Relaxed structures from a DFT study of NH2 adsorbed on Rh(111) precovered with 11.9 O per nm²

They can include metastable forms and reference structures, such as a clean host or a free molecule. Learned potentials proposed many of the starting structures, and made any amorphous part.

A slab (H2NO12Rh64), relaxed in rev-vdW-DF2 with the first 32 atoms held:
79
Lattice="10.7803 0 0 -5.3901 9.336 0 0 0 22.5" pbc="T T F"
Rh 0 1.556 6
Rh 2.695 1.556 6
Rh 5.39 1.556 6
Rh 8.085 1.556 6
Rh -1.347 3.89 6
Rh 1.347 3.89 6
Rh 4.043 3.89 6
Rh 6.738 3.89 6
Rh -2.695 6.224 6
Rh 0 6.224 6
Rh 2.695 6.224 6
Rh 5.39 6.224 6
Rh -4.043 8.558 6
Rh -1.348 8.558 6
Rh 1.348 8.558 6
Rh 4.043 8.558 6
Rh 1.347 0.778 8.2
Rh 4.043 0.778 8.2
Rh 6.738 0.778 8.2
Rh 9.433 0.778 8.2
Rh 0 3.112 8.2
Rh 2.695 3.112 8.2
Rh 5.39 3.112 8.2
Rh 8.085 3.112 8.2
Rh -1.347 5.446 8.2
Rh 1.347 5.446 8.2
Rh 4.043 5.446 8.2
Rh 6.738 5.446 8.2
Rh -2.695 7.78 8.2
Rh 0 7.78 8.2
Rh 2.695 7.78 8.2
Rh 5.39 7.78 8.2
Rh 2.694 4.669 10.346
Rh 5.394 4.669 10.344
Rh -1.349 7 10.308
Rh 1.348 2.321 10.391
Rh 4.044 2.338 10.421
Rh 6.739 2.321 10.39
Rh 9.436 2.325 10.392
Rh 0.004 4.659 10.382
Rh 8.087 4.662 10.383
Rh -4.04 7 10.379
Rh 1.351 7 10.375
Rh 4.043 7.01 10.373
Rh -5.389 9.334 10.392
Rh -2.697 9.333 10.38
Rh 0.002 9.332 10.383
Rh 2.699 9.335 10.396
Rh 1.393 3.913 12.586
Rh 6.68 3.916 12.577
Rh 4.036 3.953 12.588
Rh -2.695 6.212 12.614
Rh -0.006 6.216 12.623
Rh 2.657 6.158 12.597
Rh 5.425 6.161 12.598
Rh -1.348 8.561 12.579
Rh 0.021 1.575 12.73
Rh 2.777 1.6 12.689
Rh 5.296 1.603 12.687
Rh 8.046 1.578 12.735
Rh -1.356 3.891 12.725
Rh -4.049 8.539 12.711
Rh 1.342 8.541 12.714
Rh 4.038 8.494 12.758
O -2.663 7.769 13.834
O -0.037 7.772 13.844
O 1.423 0.811 13.865
O 6.646 0.813 13.868
O 9.425 0.773 13.888
O 0.094 3.183 13.867
O 7.974 3.187 13.868
O 2.675 4.618 13.908
O 5.396 4.622 13.901
O -1.354 5.47 13.853
O 2.67 7.641 13.881
O 5.407 7.642 13.882
N 4.037 1.702 14.292
H 4.042 0.877 14.905
H 4.036 2.559 14.857

A slab (H2NO12Rh64), relaxed in rev-vdW-DF2 with the first 32 atoms held:
79
Lattice="10.7803 0 0 -5.3901 9.336 0 0 0 22.5" pbc="T T F"
Rh 0 1.556 6
Rh 2.695 1.556 6
Rh 5.39 1.556 6
Rh 8.085 1.556 6
Rh -1.347 3.89 6
Rh 1.347 3.89 6
Rh 4.043 3.89 6
Rh 6.738 3.89 6
Rh -2.695 6.224 6
Rh 0 6.224 6
Rh 2.695 6.224 6
Rh 5.39 6.224 6
Rh -4.043 8.558 6
Rh -1.348 8.558 6
Rh 1.348 8.558 6
Rh 4.043 8.558 6
Rh 1.347 0.778 8.2
Rh 4.043 0.778 8.2
Rh 6.738 0.778 8.2
Rh 9.433 0.778 8.2
Rh 0 3.112 8.2
Rh 2.695 3.112 8.2
Rh 5.39 3.112 8.2
Rh 8.085 3.112 8.2
Rh -1.347 5.446 8.2
Rh 1.347 5.446 8.2
Rh 4.043 5.446 8.2
Rh 6.738 5.446 8.2
Rh -2.695 7.78 8.2
Rh 0 7.78 8.2
Rh 2.695 7.78 8.2
Rh 5.39 7.78 8.2
Rh -2.695 4.676 10.345
Rh 2.684 4.673 10.347
Rh 2.698 0.01 10.378
Rh -1.34 2.333 10.379
Rh 1.358 2.331 10.358
Rh 4.054 2.327 10.392
Rh 6.735 2.327 10.403
Rh -0.002 4.666 10.382
Rh 5.404 4.668 10.354
Rh -1.349 6.994 10.368
Rh 1.35 7.002 10.392
Rh 4.042 7.002 10.397
Rh 6.733 6.99 10.376
Rh -5.383 9.332 10.382
Rh 0.002 9.324 10.377
Rh 2.696 9.334 10.379
Rh 4.036 3.893 12.464
Rh -1.391 8.597 12.541
Rh 0.07 1.594 12.581
Rh 1.321 3.839 12.585
Rh -1.355 3.891 12.604
Rh 6.706 3.868 12.632
Rh -4.02 8.592 12.592
Rh 2.703 1.605 12.744
Rh 8.089 1.583 12.682
Rh 5.271 1.659 12.701
Rh 1.318 8.579 12.7
Rh 4.054 8.591 12.703
Rh -0.004 6.227 12.764
Rh 2.687 6.172 12.754
Rh 5.362 6.21 12.784
Rh -2.713 6.254 12.871
O 6.661 0.866 13.833
O 9.527 0.867 13.84
O 8.086 3.136 13.842
O 1.307 2.352 13.933
O 4.019 5.234 13.888
O 1.338 5.307 13.884
O 6.679 5.348 13.92
O -1.312 5.36 13.907
O 2.692 7.799 13.879
O -0.088 7.876 13.853
O 5.448 7.866 13.863
O -2.692 7.978 13.892
N 4.015 1.595 14.308
H 4.09 0.754 14.892
H 3.941 2.429 14.902

A slab (H2NO12Rh64), relaxed in rev-vdW-DF2 with the first 32 atoms held:
79
Lattice="10.7803 0 0 -5.3901 9.336 0 0 0 22.5" pbc="T T F"
Rh 0 1.556 6
Rh 2.695 1.556 6
Rh 5.39 1.556 6
Rh 8.085 1.556 6
Rh -1.347 3.89 6
Rh 1.347 3.89 6
Rh 4.043 3.89 6
Rh 6.738 3.89 6
Rh -2.695 6.224 6
Rh 0 6.224 6
Rh 2.695 6.224 6
Rh 5.39 6.224 6
Rh -4.043 8.558 6
Rh -1.348 8.558 6
Rh 1.348 8.558 6
Rh 4.043 8.558 6
Rh 1.347 0.778 8.2
Rh 4.043 0.778 8.2
Rh 6.738 0.778 8.2
Rh 9.433 0.778 8.2
Rh 0 3.112 8.2
Rh 2.695 3.112 8.2
Rh 5.39 3.112 8.2
Rh 8.085 3.112 8.2
Rh -1.347 5.446 8.2
Rh 1.347 5.446 8.2
Rh 4.043 5.446 8.2
Rh 6.738 5.446 8.2
Rh -2.695 7.78 8.2
Rh 0 7.78 8.2
Rh 2.695 7.78 8.2
Rh 5.39 7.78 8.2
Rh -0.002 0.002 10.377
Rh 2.697 -0.001 10.374
Rh 8.093 0.002 10.375
Rh -1.343 2.325 10.38
Rh 1.362 2.34 10.375
Rh 4.046 2.328 10.389
Rh 6.728 2.339 10.377
Rh -2.683 4.675 10.372
Rh -0.006 4.673 10.373
Rh 2.682 4.67 10.359
Rh 5.407 4.669 10.36
Rh -1.35 6.998 10.368
Rh 1.35 7.001 10.389
Rh 4.043 6.994 10.371
Rh 6.737 7.001 10.391
Rh 0.001 9.334 10.374
Rh 4.036 3.891 12.474
Rh -0.026 1.548 12.591
Rh 8.097 1.55 12.595
Rh 1.36 3.858 12.619
Rh 6.714 3.86 12.613
Rh -1.355 8.607 12.555
Rh 4.034 8.63 12.601
Rh 2.772 1.656 12.703
Rh 5.3 1.661 12.704
Rh -1.355 3.88 12.737
Rh 2.709 6.215 12.748
Rh -4.04 8.589 12.687
Rh 1.326 8.587 12.684
Rh -2.717 6.241 12.771
Rh 0.005 6.24 12.772
Rh 5.362 6.216 12.753
O 1.356 0.862 13.826
O 6.714 0.861 13.825
O 0.038 3.039 13.857
O 8.034 3.04 13.859
O 4.034 5.261 13.877
O -1.356 5.438 13.906
O 1.376 5.353 13.886
O 6.698 5.353 13.887
O -2.655 7.897 13.864
O -0.055 7.897 13.865
O 2.732 7.87 13.859
O 5.337 7.872 13.861
N 4.036 1.747 14.314
H 4.035 0.923 14.928
H 4.035 2.603 14.88

A slab (H2NO12Rh64), relaxed in rev-vdW-DF2 with the first 32 atoms held:
79
Lattice="10.7803 0 0 -5.3901 9.336 0 0 0 22.5" pbc="T T F"
Rh 0 1.556 6
Rh 2.695 1.556 6
Rh 5.39 1.556 6
Rh 8.085 1.556 6
Rh -1.347 3.89 6
Rh 1.347 3.89 6
Rh 4.043 3.89 6
Rh 6.738 3.89 6
Rh -2.695 6.224 6
Rh 0 6.224 6
Rh 2.695 6.224 6
Rh 5.39 6.224 6
Rh -4.043 8.558 6
Rh -1.348 8.558 6
Rh 1.348 8.558 6
Rh 4.043 8.558 6
Rh 1.347 0.778 8.2
Rh 4.043 0.778 8.2
Rh 6.738 0.778 8.2
Rh 9.433 0.778 8.2
Rh 0 3.112 8.2
Rh 2.695 3.112 8.2
Rh 5.39 3.112 8.2
Rh 8.085 3.112 8.2
Rh -1.347 5.446 8.2
Rh 1.347 5.446 8.2
Rh 4.043 5.446 8.2
Rh 6.738 5.446 8.2
Rh -2.695 7.78 8.2
Rh 0 7.78 8.2
Rh 2.695 7.78 8.2
Rh 5.39 7.78 8.2
Rh 5.396 4.665 10.341
Rh 1.351 7.012 10.343
Rh 0.009 9.333 10.346
Rh 8.092 -0.001 10.42
Rh 10.776 -0.001 10.375
Rh 1.349 2.33 10.379
Rh 4.048 2.333 10.383
Rh 6.738 2.327 10.39
Rh 9.432 2.323 10.376
Rh -2.684 4.664 10.371
Rh 0.001 4.666 10.385
Rh 2.701 4.669 10.38
Rh -4.022 6.996 10.386
Rh -1.342 6.999 10.382
Rh 4.047 7.003 10.386
Rh -2.693 9.328 10.382
Rh 5.374 1.562 12.606
Rh -1.39 3.947 12.601
Rh 4.11 3.934 12.598
Rh 6.685 3.947 12.582
Rh -2.699 6.247 12.606
Rh -0.055 6.211 12.611
Rh 2.685 6.212 12.613
Rh 5.403 6.168 12.592
Rh -4.016 8.509 12.606
Rh -1.391 8.526 12.605
Rh 2.698 1.567 12.69
Rh 1.354 3.9 12.688
Rh -0.011 1.562 12.756
Rh 8.05 1.603 12.774
Rh 4.065 8.524 12.763
Rh 1.317 8.55 12.886
O 4.049 0.745 13.826
O 2.792 3.174 13.84
O 1.324 5.472 13.835
O 1.389 0.692 13.861
O 9.418 0.778 13.913
O 6.65 0.883 13.926
O -0.06 3.206 13.861
O 8.014 3.281 13.864
O 5.4 4.681 13.933
O -0.166 7.693 13.901
O 2.742 7.665 13.919
O 5.495 7.656 13.861
N -2.62 6.153 14.516
H -2.979 5.349 15.037
H -2.06 6.8 15.076
